DFT results

Cu2Zn0.5Mn0.5SiSe4 (Pmn21, #31), configurationally random alloy by r2SCAN => average Zn–Se bond length 2.48 angstrom, average Mn–Se bond length 2.54 angstrom
Ba0.9Sr0.1MoO4 (I41/a, #88), configurationally random alloy by r2SCAN => average Ba–O bond length 2.76 angstrom, average Sr–O bond length 2.66 angstrom
Ag0.312Cu2.688PS4 (Pmn21, #31), configurationally random alloy by r2SCAN => average Ag–S bond length 2.49 angstrom, average Cu–S bond length 2.29 angstrom
Co2Fe0.75Hf0.25Al (Fm-3m, #225), configurationally random alloy by r2SCAN => average Co–Fe bond length 2.47 angstrom, average Co–Hf bond length 2.55 angstrom
SnSSe (Se content 10%) (Pnma, #62), configurationally random alloy by r2SCAN+rVV10 => average Sn–S bond length 2.64 angstrom, average Sn–Se bond length 2.75 angstrom
Ru0.25Ge0.75O2 (P42/mnm, #136), configurationally random alloy by r2SCAN => average Ru–O bond length 1.96 angstrom, average Ge–O bond length 1.90 angstrom
Cu2SiSe0.75S2.25 (Cc), random alloy by r2SCAN => average Cu–Se bond length 2.42 angstrom, average Cu–S bond length 2.29 angstrom, average Si–Se bond length 2.29 angstrom, average Si–S bond length 2.18 angstrom
Cu2Zn0.75Mg0.25SiSe4 (Pmn21), random alloy by r2SCAN => average Zn–Se bond length 2.48 angstrom, average Mg–Se bond length 2.58 angstrom
Mo0.111W0.889Se2 (P63/mmc, #194), configurationally random alloy by r2SCAN+rVV10 => average Mo–Se bond length 2.53 angstrom, average W–Se bond length 2.53 angstrom
Zr0.5Sc0.5B12 (Fm-3m, #225), configurationally random alloy by r2SCAN => average Zr–B bond length 2.75 angstrom, average Sc–B bond length 2.75 angstrom
AgGa0.5Al0.5O2 (R-3m, #166), configurationally random alloy by r2SCAN => average Ga–O bond length 1.99 angstrom, average Al–O bond length 1.92 angstrom
Fe0.25Al0.75Pt3 (Pm-3m, #221), configurationally random alloy by r2SCAN => average Fe–Pt bond length 2.75 angstrom, average Al–Pt bond length 2.75 angstrom
LaIn0.375Sc0.625O3 (Pnma, #62), configurationally random alloy by r2SCAN => average In–O bond length 2.16 angstrom, average Sc–O bond length 2.11 angstrom
MgSi0.75Ge0.25P2 (I-42d, #122), configurationally random alloy by r2SCAN => average Si–P bond length 2.26 angstrom, average Ge–P bond length 2.33 angstrom
PbTeSe (Se content 74.3%) (Fm-3m, #225), configurationally random alloy by r2SCAN+rVV10 => average Pb–Te bond length 3.20 angstrom, average Pb–Se bond length 3.09 angstrom
Sr3Fe3Nb0.8Sb0.2Si2O14 (P321, #150), configurationally random alloy by r2SCAN+U => average Nb–O bond length 1.99 angstrom, average Sb–O bond length 1.98 angstrom
LuNb0.75Ta0.25O4 (C2/c), random alloy by r2SCAN => average Nb–O bond length 1.89 angstrom, average Ta–O bond length 1.90 angstrom
Ti0.641Zr0.359S2 (P-3m1, #164), configurationally random alloy by r2SCAN+rVV10 => average Ti–S bond length 2.44 angstrom, average Zr–S bond length 2.54 angstrom
Ba5Nb3.5Ta0.5O15 (P-3m1, #164), configurationally random alloy by r2SCAN => average Nb–O bond length 1.96 angstrom, average Ta–O bond length 1.96 angstrom
SrCuTe0.233S0.767F (P4/nmm), random alloy by r2SCAN => average Cu–Te bond length 2.68 angstrom, average Cu–S bond length 2.45 angstrom
Cu3Sb0.5As0.5S4 (I-42m, #121), configurationally random alloy by r2SCAN => average Sb–S bond length 2.42 angstrom, average As–S bond length 2.27 angstrom
Zn0.938Cu0.062O (P63mc, #186), configurationally random alloy by r2SCAN => average Zn–O bond length 1.97 angstrom, average Cu–O bond length 1.98 angstrom
Co2Mn0.25Ti0.75Sn (Fm-3m, #225), configurationally random alloy by r2SCAN => average Co–Mn bond length 2.63 angstrom, average Co–Ti bond length 2.61 angstrom
Co0.492Au0.508 (Fm-3m), random alloy by r2SCAN => mean nearest-neighbour Co–Co distance 2.66 angstrom, average Co–Au bond length 2.77 angstrom, mean nearest-neighbour Au–Au distance 2.82 angstrom